r2SCAN meta-GGA predicts that Mn5Ga2Al (I4/mmm) has a net spin moment of 0.00 μB per atom. r2SCAN meta-GGA predicts that O1 Ti2 Zr1 (Cmmm) has a modulus of rigidity of 98 GPa and a Young's modulus E of 242 GPa. r2SCAN meta-GGA predicts that the (31-1) surface of Sr2IrNbO6 (C2/m) has a surface energy per unit area of 1.65 J/m2. r2SCAN+rVV10 predicts that Ba1 Ca2 P2 (P-3m1) has a formation energy per atom of -1.36 eV/atom. r2SCAN meta-GGA gives a N4 Zr5(310) slab (I4/m) an E_vac − E_F of 2.70 eV. DFT (PBEsol) gives a half-Heusler YNiBi(100) slab (F-43m) (spin polarisation off) a surface energy per unit area of 1.27 J/m2. r2SCAN+U predicts that Ag1 Co1 F5 (C2/c) has a density of 4.54 g/cm3 and a signed distance to the hull of all other phases (positive above) of 5 meV/atom. HSE06 with spin-orbit coupling gives Pb4SnTe5 (R-3m) a calculated energy gap of 0.12 eV. Measurements on Pb0.8Sn0.2Te (alloy, Fm-3m) find a band gap of 0.21 eV (300 K, p-type, electrolyte contact, near-surface region, capacitance-voltage extrapolation).